Computed values

crystal & space group & case & method & ΔEf [eV] \\
\hline
As1 Sc2 Sn1 & R-3m & neutral scandium antisite on the tin site, 28-atom simulation cell, with respect to the elemental phases & r2SCAN+SOC & 2.14 \\
Si3C & Cmcm & neutral Si vacancy (next to 2 C), 32-atom cell, C-rich & r²SCAN & 3.74 \\